crystal & case & theory & remark & result \\
\hline
Ir(110)/HfO₂(100)/Ir(110) heterostructure in short circuit with HfO₂ in the P42/nmc phase & 8-cation-plane film at the polar phase's lattice, pseudocubic indices, 4-fold axis in-plane ∥ the polar phase's long axis, fcc Ir strained to fit the film, abrupt single-domain & TASK on r²SCAN+rVV10 geometries & the same calculation in HSE06 missed its lab check & electron barrier (mean of both interfaces) 2.71 eV; hole barrier (mean of both interfaces) 3.25 eV \\
H-terminated Si(001)-(2×1) under −3.0% biaxial strain & neutral In atom on Si's site, calculated in a cell of 2.22 square nanometers & HSE06-D3(BJ)//r²SCAN+rVV10 & its k-points omit Γ, so the gap may be too wide & calculated gap of the thin slab with its surface states (with In in the top atomic layer, without that site's H) 1.45 eV; highest occupied level of the slab (with In in the top atomic layer, without that site's H, relative to vacuum) -4.93 eV; lowest unoccupied level of the slab (with In in the top atomic layer, without that site's H, relative to vacuum) -3.48 eV \\
a-GaZnO (Ga:Zn = 1:5) & O atom (bonded to 1 Ga and 2 Zn; 3.68 Å from the defect) at an O vacancy with one H 2.5 Å away (charge -1; as H on metal; the missing O was bonded to 1 Ga and 3 Zn; the metals nearest to the vacant site are Ga at 1.6 Å, Zn at 1.6 Å, Zn at 1.7 Å, Zn at 2.5 Å and Ga at 3.2 Å) & LAK on r²SCAN geometries & such values missed their lab check; a learned potential made the glass; metals trap two of the electrons, and in HSE06 such forms are almost never as stable as charge +1 & quadrupole coupling C_Q of ¹⁷O 4.97 MHz \\
adsorbed CH₂CO on Rh(100) & - & rev-vdW-DF2 & - & shortest bond from adsorbate C to surface Rh 2.01 Å; shortest bond from adsorbate O to surface Rh 2.12 Å; longest C-H bond length within the adsorbate 1.10 Å; C-C bond length within the adsorbate 1.43 Å; C-O bond length within the adsorbate 1.34 Å \\